Computed values

With PET-MAD-S 1.6 (machine-learned potential), we obtain for Sn5GeSi4C2 in Cm ((001) biaxial strain, ε_∥ = +2%, ε_⊥ = 0) a strain energy per atom of 9.600 meV atom⁻¹ and a mean in-plane stress σ_∥ (positive = tensile) of 3.371 GPa.
Calculations on SnAlMn in Pnma ((001) in-plane biaxial strain of +0.8%) with DFT-HSE06 yield a lattice parameter along the a axis of 6.562 angstrom, a unit-cell parameter b of 3.255 angstrom, a lattice constant c of 8.544 angstrom, a ρ_calc of 7.303 g/cm^3, an average distance from each atom to its closest neighbor of 2.603 angstrom and a shortest Mn–X distance (X in the first shell) of 2.582 angstrom.
Calculations on ZrHf2SeTe5 in P3m1 (at a pressure of 6 GPa) with rVV10 yield a calculated band-gap energy of 0.00 eV.
With DFT-PBEsol, we obtain for Ni2Ag2CaSrSi4 in C222 a lowest zone-center optical phonon frequency (negative if imaginary) of 73.65 cm-1.
Calculations on C40 TaGe2 (applied [0001]–[1-100] shear of +2.25%) with vdW-DF-C09 yield an electronic DOS in a window of about ±0.2 eV centered on the Fermi energy of 0.367 states/eV per atom, a strain energy per atom of 2.704 meV atom⁻¹ and a τ of 2.344 GPa.
With DFT-r2SCAN, we obtain for FeMn2CrZr2 in C2/m (remark: doubtful) a mean bond length at the Mn site for 12-fold coordination of 2.787 angstrom and a mean bond length at the Fe site for 12-fold coordination of 2.787 angstrom.
Calculations on YSeF in P6_3mc with SevenNet-0 (machine-learned potential) yield a G_VRH of 16.48 GPa, a Young's modulus (Voigt–Reuss–Hill average) of 45.06 GPa, an elastic modulus C11 of 87.12 GPa, an elastic modulus C12 of 46.94 GPa, an elastic modulus C13 of 34.36 GPa and an elastic modulus C33 of 105.1 GPa.
With DFT-HSE06, we obtain for ZnPbSeTe in Cc (remark: doubtful: this method may have relaxed the cell to another structure than the given one) a calculated band-gap energy of 1.75 eV.
With PET-OMat-S+D3(BJ) (machine-learned potential), we obtain for Zn6MgSe6Te in R3m a V/N of 23.9 A^3/atom.
Calculations on AlInBP3 in P3m1 with DFT-HSE06 yield a lowest zone-center optical phonon frequency (negative if imaginary) of 67.82 cm-1.
Calculations on B5PAs2Sb2 in Imm2 with DFT-HSE06 yield a lowest zone-center optical phonon frequency (negative if imaginary) of 102.7 cm-1.
With HISS+SOC, we obtain for ZnZr3 in P-6m2 a V/N of 22.0 A^3/atom.
With DFT-HSE06, we obtain for In3Sc2YTe6 in C2/m (remark: doubtful: so small a gap may close between the k-points) a calculated band-gap energy of 0.07 eV.
With DFT-HSE06, we obtain for Ga2AlPN2 in P3m1 (remark: doubtful: it includes the strain energy of another functional's geometry) a heat of formation of -0.44 eV per atom.
With DFT-r2SCAN, we obtain for Bi2PdBa in Cmcm a lowest zone-center optical phonon frequency (negative if imaginary) of 26.84 cm-1.
Calculations on Hf2N2O in I4/mmm with DFT-PBEsol (remark: without LO-TO splitting) yield a maximum zone-center phonon frequency (no LO-TO splitting) of 811 cm-1.
Calculations on Pd2RbCs3Te2Se2 in P1 with DFT-HSE06 yield a calculated band-gap energy of 1.50 eV.
Calculations on K2NaCsI4 in P2/m with DFT-PBEsol (remark: without LO-TO splitting) yield a maximum zone-center phonon frequency (no LO-TO splitting) of 129 cm-1.
With PBEsol+DMFT, we obtain for CoRh5 in P4/mmm a max. long-lived d moment (PM state) of 0.906 μ_B, a max. instantaneous d moment of 1.726 μ_B and a ratio of the quasiparticle effective mass to the band mass of 1.626.
Calculations on NbZrF6 in Fm-3m (cell parameters taken from TiNbF6) with DFT-PBEsol yield a lowest zone-center optical phonon frequency (negative if imaginary) of -84.58 cm-1.
With HSEsol, we obtain for Na2Li4AcScP4 in C2/m an orientationally averaged effective hole mass (harmonic average) of 0.349 m_e, a G_VRH of 43.28 GPa, a Young's modulus (Voigt–Reuss–Hill average) of 102.0 GPa, a max. Γ phonon freq. (computed cell) of 480.5 cm-1, an enthalpy of mixing ΔH_mix from the P-3m1 end members NaLi2AcP2 and NaLi2ScP2 of 56.84 meV atom⁻¹ and a Poisson's ratio (Voigt–Reuss–Hill average) of 0.179.
With DFT-r2SCAN, we obtain for Ag2HgSnS2TeSe in Cm a mean bond length at the Se site for 4-fold coordination of 2.647 angstrom and a mean bond length at the Te site for 4-fold coordination of 2.786 angstrom.
Calculations on Be2AgGaSe4 in I-42m with MACE-MPA-0+D3(BJ) (machine-learned potential) yield a heat of formation of -0.56 eV per atom.
With optB86b-vdW, we obtain for CdSb2 in I4122 (-1.5% biaxial strain in the (110) plane) an electronic DOS in a window of about ±0.2 eV centered on the Fermi energy of 0.106 states/eV per atom.
Calculations on MgBe3SeTe3 in R3m (-2.4% [0001] uniaxial strain, lateral dimensions fixed) with RS-DDH yield a calculated E_g^dir of 2.710 eV.
Calculations on Sr4Sb2O in I4mm ((001) in-plane biaxial strain of -1.2%) with PET-OMat-S+D3(BJ) (machine-learned potential) yield a strain energy per atom of 2.441 meV atom⁻¹ and a mean in-plane stress σ_∥ (positive = tensile) of -1.084 GPa.
With DFT-r2SCAN, we obtain for Ga2PtZr in Cmcm a heat of formation of -0.86 eV per atom.
With DFT-r2SCAN, we obtain for PtVO4 in I4_1md (remark: not the ground state) a net magnetization of 0.00 μ_B/atom.
Calculations on La2NCl in R-3m with DFT-r2SCAN (remark: doubtful: two programs disagree under PBEsol) yield a product of resistivity and electron mean free path along the c direction of 187.1 10⁻¹⁶ Ω m².
With MACE-MPA-0 (machine-learned potential), we obtain for CuTa in P-6m2 a compression modulus of 135 GPa.
With DFT-HSE06, we obtain for SrBaK2I6 in R3 a calculated band-gap energy of 5.10 eV.
With r2SCAN-L, we obtain for ordered Ge0.25Si0.75 in P-6m2 ((0001) in-plane biaxial strain of -3%) a strain energy per atom of 27.69 meV atom⁻¹ and a mean in-plane stress σ_∥ (positive = tensile) of -7.235 GPa.